Computed values

RPBE ΔSCF on r²SCAN+rVV10 geometries predicts that an I atom (in H2ISi; bonded to Si, and to Ta of the surface) of reacted SiH2I2 (split into H2ISi (on Ta) and I (on Ta)) on bare, distorted (100) surface of cubic TaN (areal coverage of 0.65 per square nanometer) (remark: not checked against measurements; the thin slab distorts; the surface is metastable, as it has a lower form; the slab is probably too thin, so it may be 0.4 eV off; other products may be lower) has an I 3d5/2 binding energy shift relative to I bonded to Si in gas-phase SiH2I2 (work function of the adsorbate-free surface added) of -3.03 eV.
optB88-vdW//r²SCAN+rVV10 gives the reaction RuCp2 → C10H9Ru* + H* (by C-H scission; RuCp2 = bis(cyclopentadienyl)ruthenium) at a full inhibitor layer of ethanol (bound by EtOH → C2H5O* + ½ H2; 5.7 per nm²), less one molecule per cell, on bare (0001) face of ruthenium (supercell area of 1.57 nm²) (remark: not checked against measurements; the inhibitors move aside, over an unknown barrier) a reaction energy with the products still adsorbed, referenced to the separated reactants of -0.13 eV.
transition-state theory on r²SCAN+rVV10 predicts that the reaction Mo(CO)6 → Mo(CO)5* + CO on 4H-SiC(0001), with one H on each top Si atom (0.98 nm² cell, gas at 10 Pa) (remark: this method missed its lab check on sticking probabilities; on the hexagonally stacked one of this polytype's two terraces; the saddle may be that of another motion) has an Arrhenius activation energy Ea with the adsorbed state as initial state, T = 250 °C of 1.58 eV, a lg(A/s⁻¹) for the forward reaction of the adsorbed reactant, T = 250 °C of 13.9, a log10(k/s⁻¹) from the adsorbed state at 250 °C of -1.3, a log kb (base 10, backward reaction, s⁻¹) at 250 °C of 6.9 and a log10 of the probability of reaction per gas-surface collision at 250 °C of -16.0.
r2SCAN meta-GGA gives H_i defect in amorphous In-Ga oxide, cation ratio In:Ga = 1:2 (charge state -1, H bonded to In (1.77 Å), closest O 2.38 Å away from H) (remark: a learned potential made the glass; this method's wavenumbers just missed their lab check) a frequency of the highest harmonic H mode of 1646 cm⁻¹ and a Bader charge of H of -0.42 e.